First-principles data

formula	symmetry	system	theory	remark	formation energy from the elements [eV/atom]	experimental value
NbS2	P-6m2	sheet, 1 layer	HSE06+D3(BJ)	doubtful: it includes the strain energy of another functional's geometry	-1.1	-
Al4As3GaP2	No. 119	-	hybrid DFT (HSE06)	-	-0.6	-
AgGaS2	Pna21	-	DFT-PBEsol	-	-0.5	AgGaS2 (I-42d): formation enthalpy = -302.8 kJ/mol (298 K, EMF)
IrPd3Ge2Si2	Pm	-	DFT-PBEsol	-	-0.6	-
Rb4Al3In3	Imm2	-	r2SCAN+D3(BJ)	doubtful: it includes the strain energy of another functional's geometry	-0.1	-
AgNaPbSe2	No. 13	-	hybrid DFT (HSE06)	-	-0.6	-
Nb4PdPt3Ge4	Pm	-	PET-OMat-S (machine-learned potential)	-	-0.5	-
Cu2PtNiAl4	P4/mmm	-	DFT-PBEsol	-	-0.5	-
SiZnZr2	No. 38	-	r2SCAN+D3(BJ)	-	-0.7	-
BaSrZn2Sn2	P-3m1	-	DFT (r2SCAN)	-	-0.6	-
Co2Al5	P63/mmc	-	BLYP	doubtful: it includes the strain energy of another functional's geometry	-0.5	formation enthalpy = -294 kJ/mol (ε)
MoV9	No. 12	-	PET-MAD-S 1.6 (machine-learned potential)	-	0.0	-